First-principles data

Cd₅Se₄Te in R3m, no. 160 by SevenNet-0 (machine-learned potential) → elastic stiffness coefficient c44 10.33 GPa, isotropic Poisson ratio (VRH) 0.371, longitudinal sound speed in the polycrystalline material 3.267 km/s, polycrystalline transverse sound velocity 1.479 km/s, ΘD (elastic) 157.8 K
LaCoNiAs₂ in I4̄m2, no. 119 by hybrid DFT (HSE06) (remark: doubtful) → elastic stiffness coefficient c44 34.27 GPa, isotropic Poisson ratio (VRH) 0.309, longitudinal sound speed in the polycrystalline material 4.481 km/s, polycrystalline transverse sound velocity 2.355 km/s, ΘD (elastic) 300.6 K